Calculated properties

trigonal InB2P2Sb (P3m1, no. 156) / vdW-DF3-opt1 / density of states within about 0.2 eV of the Fermi energy 0.158 states/eV per atom